Computed values

Task: estimate the PBEsol on HSE06 geometries result for the (Hᵢ + Oᵢ) complex in IGZO (InGaZnO₄) (P2/m) (Ga and Zn ordered in rows, charge 0, spin 1/2, about C1 symmetry, nucleus: Ga with 5 O at 1.84 to 2.17 Å, 3.58 Å from the atom with the most spin) (remark: this charge is never the stable one).
Answer: ⁶⁹Ga quadrupolar coupling constant CQ 10.9 MHz and spin-up minus spin-down electron count in the atom's Voronoi cell 0.003 electrons

Q: What does DD-PBE0 on HSE06 geometries give for the point defect Na_Ga in gallium(III) nitride (GaN) (charge +1, spin 3/2, about C3v symmetry, nucleus: Ga with 4 N at 1.92 to 1.96 Å, 1.96 Å from the atom with the most spin, mean of 3 alike)?
A: The ⁶⁹Ga quadrupolar coupling constant CQ is 14.6 MHz and the spin-up minus spin-down electron count in the atom's Voronoi cell is -0.003 electrons.

Task: estimate the r²SCAN on HSE06 geometries result for interstitial O in beta-Ga2O3 (C2/m) (charge +1, spin 1/2, about C1 symmetry, nucleus: Ga with 4 O at 1.83 to 1.88 Å, 2.84 Å from the atom with the most spin).
Answer: ⁶⁹Ga quadrupolar coupling constant CQ 18.8 MHz and spin-up minus spin-down electron count in the atom's Voronoi cell -0.002 electrons